Computed values

Within HSE06 with spin–orbit coupling, conduction electrons in molybdenum trioxide (MoO3) (Pnma) is found to have a largest ratio of power factor to scattering time at 300 K of 26 ×10¹⁰ W/(m K² s), a largest ratio of power factor to scattering time at 600 K of 54 ×10¹⁰ W/(m K² s) and a largest ratio of power factor to scattering time at 900 K of 79 ×10¹⁰ W/(m K² s).
Zr2Ga (I4/mcm) was studied in r2SCAN, where its axial thermal expansivity (1/a)(da/dT) at 300 K equals 6.3 ppm/K, its coefficient of linear thermal expansion (CLTE) parallel to b at 300 K equals 6.3 ppm/K and its axial thermal expansivity αc at 300 K equals 15.2 ppm/K.
AgTeF6 (Fm-3m) was studied in r2SCAN, where its mean vibrational wavenumber of the Ag sublattice equals 117 cm⁻¹, its mean vibrational wavenumber of the Te sublattice equals 202 cm⁻¹ and its mean vibrational wavenumber of the F sublattice equals 204 cm⁻¹.
Ba6As3O (Cmc21) was studied in r2SCAN+rVV10, where its rms displacement of Ba along the a axis at 298 K equals 0.140 Å, its Ba rms displacement from equilibrium along b, ⟨u_b²⟩^(1/2), at 298 K equals 0.136 Å, its root-mean-square displacement of barium along the c axis at 298 K equals 0.129 Å, its rms displacement of As along the a axis at 298 K equals 0.142 Å, its As rms displacement from equilibrium along b, ⟨u_b²⟩^(1/2), at 298 K equals 0.136 Å and its root-mean-square displacement of arsenic along the c axis at 298 K equals 0.133 Å.
Ba6Sc2W3O18 (R-3m) was studied in r2SCAN, where its avg. on-site spring constant k of Ba equals 108 N/m, its avg. on-site spring constant k of Sc equals 239 N/m, its avg. on-site spring constant k of W equals 649 N/m and its avg. on-site spring constant k of O equals 194 N/m.
K3Au3As2 (R-3m) was studied in r2SCAN+rVV10, where its root-mean-square displacement of potassium along the c axis at 298 K equals 0.162 Å, its rms thermal displacement of K atoms normal to the c axis at 298 K equals 0.170 Å, its root-mean-square displacement of gold along the c axis at 298 K equals 0.154 Å, its rms thermal displacement of Au atoms normal to the c axis at 298 K equals 0.134 Å, its root-mean-square displacement of arsenic along the c axis at 298 K equals 0.116 Å and its rms thermal displacement of As atoms normal to the c axis at 298 K equals 0.137 Å.
Hole carriers in Ag5(PO4)Se (P4/nmm) was studied in HSE06 with spin–orbit coupling, where its largest ratio of power factor to scattering time at 300 K equals 16 ×10¹⁰ W/(m K² s), its largest ratio of power factor to scattering time at 600 K equals 48 ×10¹⁰ W/(m K² s) and its largest ratio of power factor to scattering time at 900 K equals 73 ×10¹⁰ W/(m K² s).
Within PBEsol, YRu4B4 (I4_1/acd) is found to have an ωp of 2.3 eV, an rms electron speed at EF of 0.16 ×10⁶ m/s, a N(EF) for both spins of 0.86 per eV per atom, a λep of 0.69, a λtr of 0.72 and a phonon energy at 50% of the integrated transport EPC strength λtr of 22 meV.
Conduction electrons in orthorhombic calcium hafnate was studied in HSE06 with spin–orbit coupling, where its Seebeck coefficient S at T = 600 K and doping concentration 1e+18 cm⁻³ equals -613 μV K⁻¹, its Seebeck coefficient S at T = 600 K and doping concentration 1e+19 cm⁻³ equals -417 μV K⁻¹, its Seebeck coefficient S at T = 600 K and doping concentration 1e+20 cm⁻³ equals -236 μV K⁻¹ and its Seebeck coefficient S at T = 600 K and doping concentration 1e+21 cm⁻³ equals -113 μV K⁻¹.
Within r2SCAN, Pd5TlP (P4/mmm) is found to have a critical temperature for superconductivity with Coulomb parameter μ* = 0.10 of 0.00 K and a critical temperature for superconductivity with Coulomb parameter μ* = 0.16 of 0.00 K.
Within HSE06 with spin–orbit coupling, arsenopyrite-type RuSbTe is found to have a Seebeck coefficient along the maximum-conductivity direction at zero doping and T = 600 K of 256 μV K⁻¹, a Seebeck coefficient along the maximum-conductivity direction at zero doping and T = 900 K of 108 μV K⁻¹, an intrinsic Seebeck coefficient along the second most conductive axis at 600 K of 563 μV K⁻¹, an intrinsic Seebeck coefficient along the second most conductive axis at 900 K of 377 μV K⁻¹, an undoped Seebeck coefficient along the third-best conducting direction at 600 K of 370 μV K⁻¹ and an undoped Seebeck coefficient along the third-best conducting direction at 900 K of 195 μV K⁻¹.
GaSiTe3 (P-31m) was studied in r2SCAN and r2SCAN+rVV10, where its wavenumber of the highest-lying longitudinal polar phonon equals 368 cm⁻¹.
bismuth scandate (BiScO3) (C2/c) (at T = 600 K) was studied in r2SCAN, where its frequency ω at which the normalized cumulative κL reaches 50% equals 50 cm⁻¹ and its frequency ω at which the normalized cumulative κL reaches 90% equals 284 cm⁻¹.
Ca2BN2H (Pnma) was studied in r2SCAN, where its mean vibrational wavenumber of the Ca sublattice equals 203 cm⁻¹, its mean vibrational wavenumber of the B sublattice equals 785 cm⁻¹, its mean vibrational wavenumber of the N sublattice equals 512 cm⁻¹ and its mean vibrational wavenumber of the H sublattice equals 855 cm⁻¹.
Within r2SCAN, Gd(SeO3)Cl (Pnma) (at T = 300 K) is found to have a median group velocity vg of the heat carriers in the most thermally resistive direction of 1.5 km/s and a τ_median of heat carriers along the axis of smallest κ of 8.0 ps.
Within r2SCAN, ZnBe3O4 (I-42m) is found to have an effective longitudinal optical phonon frequency of 108 meV.